First-principles data

B19 AuTi martensite, -3% equibiaxial strain in (100); HSE06 (remark: without LO-TO splitting); ω_max(Γ) 252 cm-1
alpha-tin monosulfide, +3% biaxial strain parallel to (001), zero out-of-plane strain; LDA (remark: without LO-TO splitting); ω_max(Γ) 276 cm-1
AtAu (F4̄3m, No. 216); r2SCAN (remark: without LO-TO splitting); ω_max(Γ) 51 cm-1
PbS₂Zn (Pmn2₁, No. 31), external pressure of 1 GPa; r²SCAN+rVV10 (remark: without LO-TO splitting); ω_max(Γ) 352 cm-1